Calculated properties

Sn₄Ge₂SeTe₅ [P3m1], -3% biaxial strain parallel to (0001); DFT-PBE; perpendicular strain ε⊥ along the (0001) normal: 3.522 %